Computed values

| Compound | Space group | System | Functional | Remark | Result |
|---|---|---|---|---|---|
| cubic In₂O₃ | - | substitutional Se on the O site, μ_tot(q = +1) = 1 μB, μ_tot(q = 0) = 0 μB | HISS | one charge is never the lowest (negative U); the host also self-traps holes; from an extrapolated curve; such barriers missed their lab check, and real ones can be far lower | E_b,p (classical, CC diagram, q = 0 before capture) 0.21 eV |
| amorphous indium zinc oxide with an atomic In:Zn ratio of 1:1 | - | O atom (bonded to 1 In and 2 Zn; 3.67 Å from the defect) at an O vacancy with one H 2.2 Å away (charge -1; as H on metal; the missing O was bonded to 2 In and 1 Zn; the metals nearest to the vacant site are Zn at 1.7 Å, In at 1.7 Å, In at 1.9 Å, Zn at 3.1 Å and Zn at 3.5 Å) | r²SCAN | such values missed their lab check; a learned potential made the glass; it may ionize in a larger cell; metals trap two of the electrons, and in HSE06 such forms are almost never as stable as charge +1 | electric quadrupole coupling constant C_Q of the O-17 nucleus 3.92 MHz; asymmetry parameter of the nuclear quadrupole interaction 0.69 |
| B1 N1 | F4̄3m | interstitial H next to a B monovacancy, charge 0, spin 1, about C3v symmetry, nucleus: N with 4 B at 1.56 to 1.58 Å, 2.46 Å from the atom with the most spin, mean of 6 alike | HSE | - | smallest-magnitude principal value of the ¹⁴N hyperfine tensor 1.77 MHz; ¹⁴N principal hyperfine coupling constant (middle by magnitude) 1.79 MHz; ¹⁴N hyperfine A-tensor eigenvalue with the largest absolute value 5.48 MHz; core-polarization correction to the ¹⁴N Fermi-contact hyperfine coupling -1.12 MHz |
| hydroxylated monoclinic HfO2(-111), with 2.3 terminal OH and 2.3 bridging OH per nm², then modified (OH replaced by F: 3.1 per nm²) | - | recoil ejection of HfF2 from the surface, kick along the outward normal to the group HfF2 as a whole with ligands that it shared with its neighbours, which has 5 Hf-O and 1 F-Hf bonds to the surface and whose Hf lies 1.85 Å below the highest atom, 1.31 nm² cell at 0 K, one trajectory after a recoil of 17.37 eV, the departing fragment being the kicked atoms with any ligands that hung on them, less any that have broken away | r2SCAN molecular dynamics | may be off, as the trajectory didn't conserve energy well | rise of the leaving fragment at t = 13.3 fs 0.51 Å; rise of the leaving fragment at t = 28.3 fs 1.04 Å; rise of the leaving fragment at t = 43.3 fs 1.52 Å; rise of the leaving fragment at t = 61.3 fs 2.01 Å; rise of the leaving fragment at t = 85.3 fs 2.52 Å; rise of the leaving fragment at t = 116.8 fs 3.02 Å |